Simulation summary

| Formula | Symmetry | System | Theory | Remark | Result |
|---|---|---|---|---|---|
| Ir2MgAl | P4/mmm | - | PBEsol | without LO-TO splitting | top zone-centre optical mode 388 1/cm |
| MgZr2Zn | P4/mmm | - | PET-MAD-S 1.6 (machine-learned potential) | - | K0 73 GPa |
| MgRh3B | Pm-3m | - | PBEsol | without LO-TO splitting | top zone-centre optical mode 602 1/cm |
| Cd2SiO4 | P-3m1 | on the lattice of Zn2SiO4 | vdW-DF-cx | - | theoretical energy band gap 2.29 eV |
| NbW2 | Cmme | - | r2SCAN | - | electron-phonon coupling constant λ 0.276; electronic mean free path ℓ at 300 K 14.47 nm |
| Cd2B | P-3m1 | on the lattice of Mg2B | HSE06 | - | near-Fermi-level density of states (DOS, window half-width ≈ 0.2 eV) 0.207 states/eV per atom |
| Rb2SeCl4Br2 | I4/mmm | - | PBEsol | - | directional harmonic mean hole mass ⟨1/mh*⟩⁻¹ 1.513 m_e; Hill-averaged shear modulus GH 7.53 GPa; VRH Young's modulus 19.07 GPa; C11 24.18 GPa; C12 6.53 GPa; C13 10.27 GPa |
| LuAlB2O6 | R-3 | - | PET-OMAD-S (machine-learned potential) | - | V/N 9.6 Å^3/atom |